DFT results

- Cu2RhIr3Sc6 in Cm: r²SCAN ΔH_f -0.86 eV per atom
- SnAl4Au3Y2 in C222, aluminum-site zinc (site 1 of 3), site fraction 1/12: r2SCAN+SOC density of states within about 0.4 eV of the Fermi energy 0.315 states/eV per atom
- Tl2InBiBr6 in R3, Cl substituting for Br (site 2 of 2), 1 in 18: r2SCAN+SOC energy of substitution -0.25 eV
- Nb5AsTe2 in Pm, well-separated dopants: LDA density of states within about 0.4 eV of the Fermi energy 0.693 states/eV per atom
- In2AuAgMg2Te6 in P1: r2SCAN+D4 (remark: doubtful: it includes the strain energy of another functional's geometry) energy of mixing ΔE_mix (reference states: MgAgInTe3 and MgAuInTe3, both in space group Cm) 0.869 meV/atom
- LaPtGe2 in P21/m: r²SCAN density of states within about 0.4 eV of the Fermi energy 0.368 states/eV per atom
- Zr2HfAl4C6(0001) surface in R-3m, 16.3 Å slab: r²SCAN specific surface energy 1.19 J/m²
- NbRb2O3F(100) surface in I4mm, 6.0 Å slab: r2SCAN+D3(BJ) EA 2.89 eV
- CaSr4B3PN5 in Pm, well-separated dopants: rSCAN density of states within about 0.4 eV of the Fermi energy 0.052 states/eV per atom
- Pd6SnBi2 in Cm: HSE density of states within about 0.4 eV of the Fermi energy 0.268 states/eV per atom
- SnNiPdZr in F-43m: MS-PBEl density of states within about 0.4 eV of the Fermi energy 0.491 states/eV per atom
- Nb2ScBa3O9 in P-3m1, barium-site cesium (site 2 of 2), site fraction 1/6: HSEsol density of states within about 0.4 eV of the Fermi energy 0.150 states/eV per atom
- Ga5N2P3 in Imm2: r²SCAN ΔH_f -0.39 eV per atom
- NbCrCN in P4/mmm, neutral chromium-on-niobium antisite defect, 32-site supercell: GGA-PBEsol density of states within about 0.4 eV of the Fermi energy 0.410 states/eV per atom, degree of spin polarisation around E_F 3.11 %, total spin moment per cell 1.462 μ_B, highest spin moment of any atom 2.160 μ_B
- CoFe3V4Ta4 in P4/nbm: HSE12 (remark: doubtful: the cell isn't fully relaxed) density of states within about 0.4 eV of the Fermi energy 0.597 states/eV per atom, energy of mixing ΔE_mix (reference states: TaVCo and TaVFe, both in space group P4/nbm) 2.510 meV/atom
- 2H-WSe2, tungsten-site hafnium, site fraction 1/8: HSE theoretical largest gap near E_F 0.931 eV, theoretical E_LUMO − E_HOMO 0.037 eV [experimental value: undoped WSe2 (P63/mmc): band gap 1.2 eV (indirect)]
- alpha-V2O5, vanadium-site aluminum, site fraction 1/8: r2SCAN+rVV10 total spin moment per cell 2 μ_B, highest spin moment of any atom 1.406 μ_B
- Pt2Si in P31m, platinum-site iridium (11-fold site), site fraction 1/18: GGA-PBEsol cell parameter a 6.491 Å, lattice parameter c 3.562 Å, doped-site bond distance d_avg, averaged over the 11 nearest neighbours 2.702 Å, relative change in mean atomic volume 0.054 %
- ZrBaO3 in R-3c, zirconium-site antimony, site fraction 1/6: r²SCAN total spin moment per cell 1 μ_B, highest spin moment of any atom 0.226 μ_B
- Fe2Ge(10-10) surface in P-62m, 22.8 Å slab: GGA-PBEsol specific surface energy 2.12 J/m²
- Pt4SSe3Te4 in Pm, neutral missing selenium atom (site 2 of 3), 24-atom cell, chemical potentials of the pure elements: MACE-MPA-0 (machine-learned potential) (remark: doubtful: it includes the strain energy of another functional's geometry) formation energy 1.20 eV
- LaMoO4F in C2/m, P substituting for O (site 1 of 3), 1 in 16: GGA-PBEsol total spin moment per cell 1 μ_B, highest spin moment of any atom 0.328 μ_B
- AuKS3(001) surface in C2/c, 6.9 Å slab: HISS E_vac − E_VBM 5.87 eV
- Al4AgNi3 in P4/mmm: r2SCAN+rVV10 density of states within about 0.4 eV of the Fermi energy 0.346 states/eV per atom